compound  case  method  remark  IR intensity per cell with the field normal to the surface [km/mol]
α-cristobalite SiO2(101) with a single-silanol density of 4.9 nm⁻²  band of the bend of OH bonded to Si (mixed with the Si-O stretch of OH bonded to Si; 2 modes per cell) at the reacting site before the step O-SiMe3* + InMe3 → O-InMe2* + SiMe4 (earlier: SiMe3(NMe2) binds at O-H and loses NMe2 as HNMe2), 1.6 nm² cell  r²SCAN+rVV10  not checked against measurements  240
Si(110) slab with H atoms on the remaining surface sites  band of the bend of SiH bonded to three Si (2 modes per cell) beside the reacting site before the step SbH3(g) → SbH2* + H* (at two bonded surface atoms (bare Si and bare Si)), 1.3 nm² cell  DFT (PBEsol)  not checked against measurements  0.8